formula & symmetry & case & functional & remark & result \\
\hline
BaGaPO & P3m1 & - & DFT (r2SCAN) & - & V/N 21.8 Å^3/atom \\
In4GaP2Sb3 & R3m & (0001) plane strained biaxially by -2% & TM & - & V/N 28.6 Å^3/atom \\
ZnIn4Sb4S & R3m & - & MS1 & - & calculated E_g 0.00 eV \\
Cu2ZnIn2Se3S2 & Cm & - & hybrid DFT (HSE06) & - & V/N 23.2 Å^3/atom \\
Hg2CdZnTe4 & I-4 & - & DFT (PBEsol) & - & polycrystalline shear modulus in the Voigt-Reuss-Hill approximation 15.94 GPa; E_VRH 42.63 GPa; elastic stiffness coefficient c11 56.30 GPa; elastic stiffness coefficient c12 37.07 GPa; elastic stiffness coefficient c13 37.22 GPa; elastic stiffness coefficient c33 56.56 GPa \\
stannite-type Cu2ZnGeTe4 & - & - & hybrid DFT (HSE06) & - & V/N 27.5 Å^3/atom \\
Zr2PtS3Se3 & P3m1 & - & SevenNet-l3i5+D3(BJ) (machine-learned potential) & - & elastic stiffness coefficient c44 18.21 GPa; VRH Poisson's ratio 0.288 \\
IrC2 & Immm & constrained to the IrB2 lattice & MS2 & - & calculated E_g 0.00 eV \\
K2Ba2GaBO6 & Cm & - & DFT (PBEsol) & doubtful: the cell and its end members may not have kept one structure & enthalpy of mixing ΔH_mix from the C2/m end members KBaBO3 and KBaGaO3 31.09 meV per atom \\
Pt2ZnGa2 & P-3m1 & - & hybrid DFT (HSE06) & - & elastic stiffness coefficient c33 267.8 GPa; elastic stiffness coefficient c44 47.77 GPa; VRH Poisson's ratio 0.349; speed of sound (longitudinal, polycrystalline) 4.221 km s⁻¹; polycrystalline shear wave velocity 2.035 km s⁻¹; θ_D^el 268.7 K \\
Cd2Ag3 & Immm & uniaxial ε_[001] = -4.5%, ε_⊥ = 0 & r2SCAN+D3(BJ) & - & calculated E_g 0.00 eV \\
In2Al2SbAs3 & P-4m2 & uniaxial ε_[001] = +1.5%, ε_⊥ = 0 & DFT (r2SCAN) & without LO-TO splitting & maximum zone-center phonon frequency (no LO-TO splitting) 352 cm^-1 \\
NaLiPd3O4 & Imm2 & - & DFT (PBEsol) & - & polycrystalline shear wave velocity 2.125 km s⁻¹; θ_D^el 312.7 K \\
Ti2CO & R3m & - & N12 & - & V/N 9.7 Å^3/atom \\
VCu & P4/nmm & at 16 GPa & r2SCAN-L & - & D(E) averaged from about 0.2 eV below to about 0.2 eV above E_F 1.130 states/eV per atom; ⟨v_F⟩ 2.396 10⁵ m/s \\
Ag2RuBr6 & R-3 & - & rVV10 & without LO-TO splitting & maximum zone-center phonon frequency (no LO-TO splitting) 210 cm^-1 \\